Computed values

At the HSE06 on r2SCAN geometries level, an O atom (bonded to 2 Ga and 1 Zn; 3.39 Å from the defect) at an O vacancy holding two H (charge +2; as one H on metal and a hydroxyl; the missing O was bonded to 3 In and 1 Zn; nearest metals In at 2.0 Å, In at 2.3 Å, In at 2.4 Å, Zn at 2.4 Å and Zn at 3.0 Å) in amorphous InGaZnO₄ (a-InGaZnO₄) (remark: such values missed their lab check; a learned potential made the glass) shows a quadrupole coupling C_Q of ¹⁷O of 4.76 MHz.